Calculated properties

In4Ga3As3Sb4 [Cm, No. 8] was studied in PBEsol, where its average volume per atom equals 29.2 Å3/atom.
Within r2SCAN, ZrAgZnC2 [I-4m2, No. 119] is found to have an average volume per atom of 18.9 Å3/atom.